HSE06 on r2SCAN geometries gives a Ga atom (neighbours O at 1.86, 1.87, 1.92 and 1.93 Å; H at 1.74 Å; nearest metal Ga at 2.89 Å; 1.74 Å from the defect) at an O vacancy holding one H (charge 0; as H on metal; the missing O was bonded to 2 Ga and 2 Zn; nearest metals Zn at 1.8 Å, Ga at 1.9 Å, Ga at 2.0 Å, Zn at 2.2 Å and Ga at 3.3 Å) in amorphous Ga-Zn oxide (Ga:Zn = 5:1) (remark: not checked against measurements; a learned potential made the glass; it may ionize in a larger cell; this method's Ga and In couplings were 30 to 70% too small in two measured radicals; the isotropic part lacks core polarization; this form is never the stable one in HSE06) an isotropic ⁶⁹Ga hyperfine coupling of 218 MHz, a principal ⁶⁹Ga hyperfine value (smallest in size) of 206 MHz, a principal ⁶⁹Ga hyperfine value (middle in size) of 208 MHz and a principal ⁶⁹Ga hyperfine value (largest in size) of 241 MHz.
HSE06 on r2SCAN geometries gives a Ga atom (neighbours O at 1.86, 1.87 and 1.89 Å; nearest metal Zn at 2.90 Å; 1.8 Å from the defect) with the most spin in its sphere at an O vacancy holding one H (charge 0; as H on metal; the missing O was bonded to 1 Ga and 2 Zn; nearest metals Zn at 1.7 Å, Ga at 1.8 Å, Zn at 2.1 Å, Zn at 3.1 Å and Zn at 3.2 Å) in amorphous In-Ga-Zn oxide (In:Ga:Zn = 1:1:4) (remark: not checked against measurements; a learned potential made the glass; it may ionize in a larger cell; this method's Ga and In couplings were 30 to 70% too small in two measured radicals; the isotropic part lacks core polarization; this form is never the stable one in HSE06) an isotropic ⁶⁹Ga hyperfine coupling of 2829 MHz, a principal ⁶⁹Ga hyperfine value (smallest in size) of 2752 MHz, a principal ⁶⁹Ga hyperfine value (middle in size) of 2755 MHz and a principal ⁶⁹Ga hyperfine value (largest in size) of 2979 MHz.
LAK on r2SCAN geometries gives a Ga atom (neighbours O at 1.84, 1.86, 1.91 and 1.94 Å; nearest metal Ga at 2.81 Å; 4.01 Å from the defect) at an O vacancy with two H 3.0 Å away (charge +1; as H2; the missing O was bonded to 1 Ga and 2 Zn; the metals nearest to the vacant site are Ga at 1.8 Å, Zn at 2.6 Å, Zn at 2.8 Å, In at 3.1 Å and Ga at 3.7 Å) in low-density amorphous structure of InGaZnO4 at 4.75 grams per cubic centimetre (remark: not checked against measurements; a learned potential made the glass; the structure isn't a minimum in HSE06; the isotropic part lacks core polarization; this form is never the stable one in HSE06) an isotropic ⁶⁹Ga hyperfine coupling of 28.1 MHz, a principal ⁶⁹Ga hyperfine value (smallest in size) of 26.6 MHz, a principal ⁶⁹Ga hyperfine value (middle in size) of 28.1 MHz and a principal ⁶⁹Ga hyperfine value (largest in size) of 29.6 MHz.
LAK on r2SCAN geometries gives a Ga atom (neighbours O at 1.82, 1.85 and 1.89 Å; H at 1.60 Å; nearest metal Zn at 3.01 Å; 1.6 Å from the defect) at an O vacancy holding one H (charge 0; as H on metal; the missing O was bonded to 3 Ga; nearest metals Ga at 1.7 Å, Ga at 1.9 Å, Ga at 2.3 Å, Zn at 3.4 Å and Zn at 3.7 Å) in amorphous Ga-Zn mixed oxide with a molar Ga-to-Zn ratio of 1:2 (remark: not checked against measurements; a learned potential made the glass; it may ionize in a larger cell; the isotropic part lacks core polarization; this form is never the stable one in HSE06) an isotropic ⁶⁹Ga hyperfine coupling of 58.2 MHz, a principal ⁶⁹Ga hyperfine value (smallest in size) of 44.3 MHz, a principal ⁶⁹Ga hyperfine value (middle in size) of 48.6 MHz and a principal ⁶⁹Ga hyperfine value (largest in size) of 81.8 MHz.
DFT (r2SCAN) gives a Ga atom (neighbours O at 1.82, 1.88 and 1.98 Å; H at 2.13 Å; nearest metal Ga at 3.06 Å; 1.82 Å from the defect) with the most spin in its sphere at an O vacancy holding one H (charge 0; as H on metal; the missing O was bonded to 1 In and 2 Ga; nearest metals Ga at 1.8 Å, Ga at 1.9 Å, In at 2.5 Å, In at 3.3 Å and Ga at 3.4 Å) in amorphous In-Ga mixed oxide with a molar In-to-Ga ratio of 1:2 (remark: not checked against measurements; a learned potential made the glass; this method's Ga and In couplings were 30 to 70% too small in two measured radicals; the isotropic part lacks core polarization; this form is never the stable one in HSE06) an isotropic ⁶⁹Ga hyperfine coupling of 2279 MHz, a principal ⁶⁹Ga hyperfine value (smallest in size) of 2219 MHz, a principal ⁶⁹Ga hyperfine value (middle in size) of 2220 MHz and a principal ⁶⁹Ga hyperfine value (largest in size) of 2397 MHz.
LAK on r2SCAN geometries predicts that a Ga atom (neighbours O at 1.80, 1.83 and 1.89 Å; H at 1.58 Å; nearest metal Zn at 2.82 Å; 1.58 Å from the defect) at an O vacancy holding one H (charge 0; as H on metal; the missing O was bonded to 2 Ga and 1 Zn; nearest metals Ga at 1.8 Å, Ga at 1.8 Å, Zn at 1.9 Å, Zn at 3.3 Å and Zn at 3.4 Å) in amorphous Ga-Zn oxide (Ga:Zn = 1:5) (remark: not checked against measurements; a learned potential made the glass; it may ionize in a larger cell; the isotropic part lacks core polarization; this form is never the stable one in HSE06) has an isotropic ⁶⁹Ga hyperfine coupling of 5.0 MHz, a principal ⁶⁹Ga hyperfine value (smallest in size) of -2.1 MHz, a principal ⁶⁹Ga hyperfine value (middle in size) of -3.5 MHz and a principal ⁶⁹Ga hyperfine value (largest in size) of 20.6 MHz.
LAK on r2SCAN geometries gives a Ga atom (neighbours O at 1.81, 1.84, 1.85 and 1.87 Å; nearest metal Ga at 3.01 Å; 4.33 Å from the defect) at an O vacancy with one H 2.8 Å away (charge 0; as H on metal; the missing O was bonded to 1 In and 2 Ga; the metals nearest to the vacant site are Ga at 2.1 Å, In at 2.2 Å, Ga at 2.6 Å, In at 2.8 Å and Ga at 3.2 Å) in amorphous In-Ga mixed oxide with a molar In-to-Ga ratio of 1:5 (remark: not checked against measurements; a learned potential made the glass; the isotropic part lacks core polarization; this form is never the stable one in HSE06) an isotropic ⁶⁹Ga hyperfine coupling of 56.3 MHz, a principal ⁶⁹Ga hyperfine value (smallest in size) of 53.9 MHz, a principal ⁶⁹Ga hyperfine value (middle in size) of 54.3 MHz and a principal ⁶⁹Ga hyperfine value (largest in size) of 60.6 MHz.